Task: estimate the HSE result for a neutral cesium self-interstitial in Cs3FH2 (P-3m1, #164) (supercell of 24 atoms).
Answer: theoretical largest Eg near the Fermi energy 3.606 eV, theoretical E_gap (HOMO-LUMO) 0.000 eV, net μ_spin per cell 1 Bohr magnetons and max. atomic spin moment ms 0.041 Bohr magnetons

Task: estimate the GGA-PBEsol result for Bi substituting for Cd in CdO (Fm-3m) (1 in 16).
Answer: mean density of states in a window of roughly ±0.4 eV centred on EF 0.049 states/eV per atom